First-principles data

Calculations on a surface Cu atom (bonded to H and 9 Cu, and to B of the adsorbate; 0.1 Å above the adsorbate-free surface's top heavy atom) beside the adsorbed product of the step B2H6 → H* + B2H5* (B2H6 dissociates at its B-H bond) on pristine Cu(111) (coverage 1.14 per nm²) with r2SCAN+rVV10 (remark: the product may have lower forms) yield a copper–hydrogen bond length of 1.84 Å, a d_min(Cu–Cu) of 2.52 Å, a longest Cu–Cu bond length of 2.58 Å and a Cu–B bond length to the adsorbate of 2.12 Å.